Relaxed structures from a DFT study of the gas-phase protolysis Ti(NH2)2I2 + NH3 → Ti(NH2)3I + HI

They can include metastable forms and fragments. Learned potentials proposed many of the starting structures.

A free molecule (4 H, 2 I, 2 N and 1 Ti atoms, singlet), relaxed in ωB97X-D3(BJ):
9
pbc="F F F"
Ti -0.201 0.374 -0.352
I -0.521 -0.051 -2.848
I -0.95 2.72 0.318
N -1.172 -0.874 0.605
H -2.181 -0.942 0.532
H -0.804 -1.56 1.25
N 1.566 0.12 0.108
H 2.213 -0.442 -0.434
H 2.049 0.654 0.821

A free molecule (6 H, 1 I, 3 N and 1 Ti atoms, singlet), relaxed in ωB97X-D3(BJ):
11
pbc="F F F"
Ti 0.342 -0.077 -0.178
I 2.596 -0.585 -1.352
N 0.221 1.725 0.295
H -0.513 2.368 0.029
H 0.978 2.216 0.757
N 0.153 -1.089 1.379
H 0.349 -2.083 1.406
H -0.025 -0.734 2.308
N -1.1 -0.472 -1.295
H -1.131 -0.178 -2.265
H -1.87 -1.091 -1.084

The reactants' complex (7 H, 2 I, 3 N and 1 Ti atoms, singlet), relaxed in ωB97X-D3(BJ):
13
pbc="F F F"
Ti 0.44 0.123 -0.061
I 0.649 -0.53 -2.598
I 0.29 2.516 1.013
N -0.303 -1.216 0.998
H -1.289 -1.426 1.081
H 0.248 -1.834 1.576
N 2.248 -0.108 0.314
H 2.882 -0.648 -0.262
H 2.753 0.421 1.014
N -1.735 0.601 -0.681
H -1.697 1.378 -1.335
H -2.18 -0.175 -1.162
H -2.307 0.896 0.105
